monoclinic GeHfO3 (P2_1/m) by MS2 (remark: doubtful) → hole mass (harmonic mean over directions) 1.472 m_e
monoclinic TlMgInI2Br4 (C2) by MS2 (remark: doubtful: it includes the strain energy of another functional's geometry) → formation energy -1.07 eV/atom
monoclinic Ba2N2Br (C2/c), -2.4% uniaxial strain along [100] by PBEsol → volume 23.7 Å³/atom
monoclinic Rb2SnF2Cl4 (C2/m) by HSE06 → calculated smallest direct gap 4.953 eV
tetragonal La3MnN (P4/mmm) by r2SCAN (remark: doubtful) → net magnetic moment 0.65 μB/atom
Hf4N (Pm-3m) by HSE03 → lowest optical phonon at the zone centre (negative if imaginary) 91.18 cm⁻¹
tetragonal PdCuSbO (P4/nmm) by r2SCAN → density 7.026 g/cm³, mean distance to the nearest neighbour 2.312 Å, lattice constant a 3.928 Å, lattice constant c 9.426 Å, mean distance from the Sb site to its 5 nearest neighbours 2.662 Å
Cs2LiTlCl6 (Fm-3m) by PBEsol → static dielectric constant 14.0